First-principles data

Calculations on In3NAs2 (space group Imm2) with GGA-PBEsol yield an average volume per atom of 23 Å³/atom.